| crystal | space group | system | functional | remark | result |
|---|---|---|---|---|---|
| (11-20)-oriented NiGeO3 surface | R-3 | film 7.4 angstroms in thickness | DFT-HSE06 | - | ionization potential 8.0 eV |
| CuAu-ordered CuInS2 | P-4m2 | Te substituting for In, 1 in 8 | SevenNet-l3i5 (machine-learned potential) | - | substitution energy 2.3 eV |
| Ti3Zn2Ga | P4/mmm | - | DFT-HSE06 | doubtful: it includes the strain energy of another functional's geometry | formation energy -0.3 eV/atom |
| manganese ditelluride | P-3m1 | two-dimensional (2D) nanosheet, 2-layer stack | DFT-HSE06 | - | density of states within about 0.2 eV of the Fermi level 0.407 states/eV per atom; spin polarisation near the Fermi level 78.83 %; largest spin moment on one atom 4.030 μB |
| (110)-oriented RbSnCl2I surface | P-1 | film 18.4 angstroms in thickness | sX-LDA | - | calculated band gap 3.1 eV |
| Ta5BGe3 | P63/mcm | neutral Ta vacancy (8-fold site), 36-atom cell | DFT-r2SCAN | - | density of states within about 0.4 eV of the Fermi level 0.383 states/eV per atom |
| Mn3Co2Pt3Ni4 | P4mm | Ag_{Ni} center (next to 4 Mn, 4 Ni and 4 Pt), dopant: Ag, 6.25% | DFT-r2SCAN | - | density of states within about 0.4 eV of the Fermi level 0.600 states/eV per atom; spin polarisation near the Fermi level -39.96 %; net spin moment of the cell 74.44 μB; largest spin moment on one atom 3.960 μB |
| Rh3P2 | C222 | Bi_{P} center, substitution level 1/12 | r2SCAN+D3(BJ) | - | substitution energy 1.8 eV |
| Hf8C5N3 | R-3m | neutral V_{Hf} center (next to 4 C and 2 N), periodic cell with 32 atoms | DFT-r2SCAN | - | density of states within about 0.4 eV of the Fermi level 0.141 states/eV per atom |
| CoPd2Ni | R3m | - | DFT-PBEsol | - | volume 13 Å³/atom |
| (100)-oriented VHfTaO6 surface | P42nm | film 4.7 angstroms in thickness | DFT-HSE06 | - | magnetic moment 0.2 μB/atom |
| SrBiSe2F | P4/nmm | two-dimensional (2D) nanosheet, layer count 1 | HISS | - | electron affinity 4.4 eV |
| stannite-type copper zinc tin selenide | - | Mn_{Cu} center, substitution level 1/8 | DFT-PBEsol | - | lattice constant a 5.709 Å; lattice constant c 11.33 Å; mean distance from the doped site to its 4 nearest neighbours 2.471 Å; change in volume per atom 1.592 % |
| ZrPt5As | P4/mmm | - | M11-L | - | density of states within about 0.4 eV of the Fermi level 0.389 states/eV per atom |
| NaAuSe2 | P21/c | - | HSE12s+SOC | - | calculated band gap 1.5 eV |
| Ca3Ga2O6 | I4/mmm | N_{O} center (2-fold site), dopant: N, 8.33% | DFT-r2SCAN | - | net spin moment of the cell 1 μB; largest spin moment on one atom 0.644 μB |
| (001)-oriented TiTa6W5 surface | Immm | film 6.8 angstroms in thickness | DFT-r2SCAN | - | work function 4.9 eV |
| YMnGeO5 | P-1 | - | r2SCAN+rVV10 | - | largest spin moment on one atom 3.366 μB |
| Ba2HfNbO6 | Fm-3m | - | DFT-PBEsol | - | volume 14 Å³/atom |
| Ba2CuZn | P63/mmc | (10-10) surface, 7.7 Å film | DFT-r2SCAN | doubtful: the k-mesh, or the interpolation on it, may be too coarse | density of states within about 0.2 eV of the Fermi level 0.918 states/eV per atom |
| CrAl5 | C2/c | - | DFT (LDA) | - | density of states within about 0.4 eV of the Fermi level 0.371 states/eV per atom |
| MnIr2Ga4 | C2/m | - | DFT-r2SCAN | - | volume 15 Å³/atom |
| Ga7P3As4 | R3 | Se_{As} center (site 2 of 2), substitution level 1/8 | DFT-r2SCAN | doubtful | substitution energy 0.8 eV |
| Mg2HfTiO6 | R3 | - | TPSS | - | hole mass (harmonic mean over directions) 1.851 m_e |
| RbTlIn2I4 | P2/m | - | DFT-HSE06 | - | bulk modulus 13 GPa |
| (100)-oriented tetraberyllium boride surface | P4/nmm | film 5.0 angstroms in thickness | HISS | - | work function 4.7 eV |
| Ba2ZnO3 | C2/c | Rb_{Ba} center (site 1 of 2), substitution level 1/8 | DFT-r2SCAN | - | calculated widest gap near the Fermi level 3.509 eV; calculated gap between filled and empty levels 0.000 eV |
| Ti8Ge4AlSnPb2 | C2/m | - | DFT-r2SCAN | - | formation energy -0.3 eV/atom |
| Cs2PtCl4 | P4/mmm | neutral Cs vacancy, 28-atom cell, from the pure elements | DFT-PBEsol | - | formation energy 4.3 eV |
| TiPt6Zn | P4/mmm | - | SevenNet-l3i5 (machine-learned potential) | - | volume 15 Å³/atom |
| Cd2ZnSe3 | P31m | (10-10) surface, 12.6 Å film | DFT-HSE06 | - | electron affinity 4.0 eV |
| (100)-oriented PdCo2Ge2 surface | P4/mbm | film 13.6 angstroms in thickness | DFT-PBEsol | - | magnetic moment 0.1 μB/atom |